DFT results

Crystal; Symmetry; Theory; Electron effective mass [electron masses]
LiNbO3; Pna2_1; DFT-PBEsol; 0.79
KLaHf2O6; Amm2; DFT-PBEsol; 0.62